[SevenNet-0 (machine-learned potential)] In6Ga6PN9As2 (Pm), close pair: interaction energy of the pair (negative for attraction) = -0.427 eV
[DFT-LDA] Ga3B15P16O2 (Cm, no. 8), middle pair (remark: doubtful: it includes the strain energy of another functional's geometry): interaction energy of the pair (negative for attraction) = -4.712 eV
[HSE06 hybrid DFT] Sr6Ga9Al13Zn2 (P1, no. 1), near configuration (remark: doubtful: it includes the strain energy of another functional's geometry): interaction energy of the pair (negative for attraction) = -0.040 eV
[DFT (PBEsol)] Mg11ScB4N12 (Cmmm), middle pair (remark: doubtful): interaction energy of the pair (negative for attraction) = 0.335 eV
[r2SCAN+rVV10] Cs4LiNi5S8 (P1, no. 1), middle pair (remark: doubtful: it includes the strain energy of another functional's geometry): interaction energy of the pair (negative for attraction) = -0.015 eV
[DFT-LDA] BiSb11Te12 (P-3m1, no. 164), middle pair (remark: doubtful: it includes the strain energy of another functional's geometry): interaction energy of the pair (negative for attraction) = -0.009 eV
[MS0] Ti4MoRh11 (Amm2, no. 38), near configuration (remark: doubtful: it includes the strain energy of another functional's geometry): interaction energy of the pair (negative for attraction) = 0.106 eV
[MS0] Cs6Li9S2Br13 (Cm, no. 8), near configuration (remark: doubtful: it includes the strain energy of another functional's geometry): interaction energy of the pair (negative for attraction) = -1.766 eV
[HISS] SnPt7Al4 (Cm, no. 8), near configuration (remark: doubtful: it includes the strain energy of another functional's geometry): interaction energy of the pair (negative for attraction) = 1.441 eV
[BLYP] WV2O5N (Cm, no. 8), middle pair (remark: doubtful: it includes the strain energy of another functional's geometry): interaction energy of the pair (negative for attraction) = 0.135 eV
[HSE03] Mn4BeSn7 (Cm, no. 8), near configuration (remark: doubtful: it includes the strain energy of another functional's geometry): interaction energy of the pair (negative for attraction) = -0.182 eV
[DFT (PBEsol)] TlPb5Sn2S4Se4 (P1), close pair: interaction energy of the pair (negative for attraction) = -0.012 eV